## Hf2 O8 Ti1 V1 (Pmm2, orthorhombic), -0.8% uniaxial strain along [010]
DFT-PBEsol results
cell volume per atom: 12.3 A^3/atom

## gold (I4/mmm, tetragonal)
EAM (force field) results
remark: doubtful: it relaxed to a cell whose proportions differ from the given one's by over 8%
elastic stiffness constant C11: 151.8 GPa
elastic stiffness constant C12: 167.5 GPa
elastic stiffness constant C13: 151.0 GPa
elastic stiffness constant C33: 167.7 GPa
elastic stiffness constant C44: 43.05 GPa

## Ir3 La2 Mn1 P4 (P-4m2, tetragonal)
SevenNet-0 (machine-learned potential) results
ΔEf: -0.95 eV atom⁻¹

## In2Ga3P2Sb3 (R3m)
r²SCANh results
remark: doubtful: the run may have ended in a false, metastable or unconverged electronic or spin state
calculated lowest direct bandgap: 0.278 eV

## Fe4 Mn2 Ni5 Pd1 (Pmm2, orthorhombic)
DFT-PBEsol results
electronic density of states near the Fermi level (within about 0.4 eV): 1.059 states/eV per atom
degree of spin polarisation around EF: 3.31 %
highest spin magnetic moment among all atomic sites: 2.913 Bohr magnetons

## Co1 Mn3 Ni7 Pt1 (Pmm2, orthorhombic)
PET-OMat-S (machine-learned potential) results
G_VRH: 90.98 GPa
Hill Young's modulus EH: 228.0 GPa
VRH Poisson's ratio: 0.253
longitudinal sound speed in the polycrystalline material: 5.289 km s⁻¹
isotropic aggregate VS: 3.042 km s⁻¹
θD from the mean sound velocity: 443.3 K

## Sr3CaAu6Ag2 (F222), at 2 GPa
DFT-PBEsol results
cell volume per atom: 23.3 A^3/atom

## Ag3 Au4 In3 Sn2 (R3m, rhombohedral)
PET-OMat-S (machine-learned potential) results
ΔEf: -0.12 eV atom⁻¹

## Cs2 O8 Se2 Sr1 (R-3m, rhombohedral)
MS0 results
cell volume per atom: 18.3 A^3/atom

## Ti2SiCrC4 (P3m1)
r²SCAN+SOC results
net magnetic moment μ: 0.25 μ_B/atom

## bromine (C2/m, monoclinic)
r²SCAN+D3(BJ) results
shortest Br nearest-neighbour distance: 2.319 Å
largest Br–ligand distance in the first coordination shell: 2.319 Å

## Al9 Cu4 Ni2 (P-3m1, trigonal)
SCAN results
electronic density of states near the Fermi level (within about 0.4 eV): 0.226 states/eV per atom